When the reaction SnH4(g) → SnH3* + H* (dissociative adsorption; SnH3 goes to the Si adatom and H to the Si rest atom) at an adatom and the nearest rest atom (bare Si and bare Si) on clean Si(111)-2×2 with adatoms (1.54 nm² cell) is calculated with transition-state theory on r2SCAN+rVV10 (remark: this method missed its lab check on barriers; a barrierless path may exist; a lower path may exist), the common logarithm of the barrier-crossing frequency per free site, in s⁻¹, from the gas at 1 Torr and 400 °C is 3.3, the common logarithm of the barrier-crossing frequency per free site, in s⁻¹, from the gas at 1 Torr and 600 °C is 3.1, the common logarithm of the barrier-crossing frequency per free site, in s⁻¹, from the gas at 1 Torr and 800 °C is 3.1, the common logarithm of the barrier-crossing frequency per free site, in s⁻¹, from the gas at 1 Torr and 1000 °C is 3.1, the common logarithm of the rate constant in s⁻¹ for the adsorbed reactant to cross the barrier at 400 °C is 10.7 and the common logarithm of the rate constant in s⁻¹ for the adsorbed reactant to cross the barrier at 600 °C is 10.8.